Crystal  Space group  System  experiment  Theory  Remark  Result
InGa2P2Sb  Cm  neutral In-on-Ga antisite (next to 2 P and 2 Sb), 36-atom cell, from the pure elements  -  TM  doubtful: it includes the strain energy of another functional's geometry  E$_{f}$ 0.44 eV
hexagonal ScCo$_{6}$Ge$_{6}$  P6/mmm  -  -  PET-MAD-S 1.6 (machine-learned potential)  -  cell volume per atom 12.8 Å³/atom
rhombohedral CoCu$_{4}$Al$_{2}$  R$\bar{3}$m  -  -  DFT (PBEsol)  -  DOS near E$_{F}$ (about ±0.4 eV) 0.501 states/eV per atom; electron spin polarization in an energy window around E$_{F}$ -9.71 %; largest local spin magnetic moment μ$_{spin}$ 0.542 Bohr magnetons
trigonal Al$_{3}$BN$_{2}$P$_{2}$  P3m1  neutral B$_\text{Al}$ defect (site 2 of 3), 32-atom cell  -  hybrid DFT (HSE06)  -  DOS near E$_{F}$ (about ±0.4 eV) 0.054 states/eV per atom
naquite (iron monosilicide)  -  -  band gap = 0.06 eV (ε, B20)  hybrid DFT (HSE06)  -  computed largest spacing between adjacent energy levels near the Fermi level 1.520 eV; computed E$_{gap}$ (HOMO-LUMO) 1.520 eV
tetragonal Cu$_{2}$MnSiS$_{4}$  I$\bar{4}$2m  neutral Cu$_\text{Si}$ defect, 32-atom cell, from the pure elements  -  DFT (PBEsol)  -  E$_{f}$ 1.44 eV
Ru2Si  C2/m  (001) surface, 5.4 Å film  -  HSE12s  doubtful: it includes the strain energy of another functional's geometry  surface energy σ 2.48 J/m²
RuCo4Ni  Amm2  (110) surface, 4.3 Å film  -  DFT (r2SCAN)  -  DOS near E$_{F}$ (about ±0.2 eV) 0.781 states/eV per atom; electron spin polarization in an energy window around E$_{F}$ -59.59 %; largest local spin magnetic moment μ$_{spin}$ 2.165 Bohr magnetons
monoclinic Y$_{8}$FeGa$_{2}$  C2/m  -  -  DFT (PBEsol)  -  Debye temperature from elastic constants 205.0 K
monoclinic ZrTi$_{5}$C$_{6}$(010) surface  C2/m  9.3 Å film  -  DFT (r2SCAN)  -  surface energy σ 3.81 J/m²
ordered Hf$_{0.75}$Ti$_{0.25}$P  -  (11$\bar{2}$0) slab, about 7 Å thick  -  DFT (r2SCAN)  -  computed E$_{gap}$ 0.00 eV
monoclinic K$_{2}$TeBr$_{4}$I$_{2}$  C2/m  neutral V$_\text{K}$ defect, 36-atom cell  -  DFT (PBEsol)  -  computed largest spacing between adjacent energy levels near the Fermi level 1.675 eV; computed E$_{gap}$ (HOMO-LUMO) 0.000 eV
trigonal Au$_{3}$Sb$_{2}$(0001) surface  P$\bar{3}$m1  8.2 Å film  -  hybrid DFT (HSE06)  -  DOS near E$_{F}$ (about ±0.2 eV) 0.418 states/eV per atom
monoclinic HfZrTiPtAu$_{2}$Al$_{3}$  Pm  -  -  PET-OMAD-S (machine-learned potential)  -  G$_{H}$ 58.13 GPa; E$_{Hill}$ 153.3 GPa; max. Γ phonon freq. (computed cell) 354.0 cm^-1; energy relative to the composition-weighted average of HfZr$_{2}$PtAu$_{2}$Al$_{3}$ and HfTi$_{2}$PtAu$_{2}$Al$_{3}$ in their Amm2 forms 1.323 meV/atom; Voigt-Reuss-Hill Poisson ratio ν$_{VRH}$ 0.319; polycrystalline P-wave velocity 4.550 km/s
stibnite (antimony trisulfide)  -  Hg$_\text{Sb}$ defect (3-fold site), 1 in 16  undoped Sb2S3 (Pnma): band gap = 1.7 eV (0 K)  DD-PBE0  doubtful: the moment doesn't fit the electron count, so bands are partly filled on this k-mesh  computed largest spacing between adjacent energy levels near the Fermi level 1.335 eV; computed E$_{gap}$ (HOMO-LUMO) 0.000 eV; net spin magnetisation per cell 0.501 Bohr magnetons; largest local spin magnetic moment μ$_{spin}$ 0.048 Bohr magnetons
tetragonal Nb$_{2}$WCo$_{9}$  P4/mmm  neutral V$_\text{W}$ defect, 48-atom cell, from the pure elements  -  DFT (PBEsol)  -  E$_{f}$ 3.60 eV